Task: estimate the HISS+SOC result for TaPt in Pmma.
Answer: DOS near EF (about ±0.2 eV) 0.584 states/eV per atom and mean Fermi speed 4.422 10⁵ m/s

Task: estimate the DFT-LDA result for VMoSi2 in Pmm2.
Answer: DOS near EF (about ±0.2 eV) 0.677 states/eV per atom and mean Fermi speed 3.738 10⁵ m/s